Calculated properties

Task: estimate the r²SCAN shifted to the HSE06 gap result for Rb3AuPb4 (Pmmn, orthorhombic).
Answer: n(0) 3.68, optical permittivity ε_opt 13.5, index of refraction at 589 nm 3.67, birefringence in the long-wavelength limit 1.229, Δn at 589 nm 0.757 and photon energy at which the direct absorption coefficient reaches 1 μm⁻¹ 0.95 eV

Q: What does r2SCAN give for Sc6RhSb2 (P-62m, hexagonal)?
A: The imaginary part of the interband dielectric function at 3 eV is 15 and the imaginary part of the interband dielectric function at 5 eV is 7.7.

Task: estimate the r2SCAN result for Hf6Rh7Al16 (Fm-3m).
Answer: Rh–Al nearest-neighbor distance 2.49 Å and Hf–Al nearest-neighbor distance 2.83 Å

Q: What does r²SCAN+U give for Sr2LaPuO6 (P21/c, monoclinic)?
A: The E_hull is 3 meV atom⁻¹ and the mass per unit volume is 6.71 g/cm3.